SrGaAs in Pnma / r²SCAN+rVV10 / rms displacement at 298 K (Sr, a): 0.101 Å / rms displacement at 298 K (Sr, b): 0.098 Å / rms displacement at 298 K (Sr, c): 0.105 Å / rms displacement at 298 K (Ga, a): 0.106 Å / rms displacement at 298 K (Ga, b): 0.104 Å / rms displacement at 298 K (Ga, c): 0.095 Å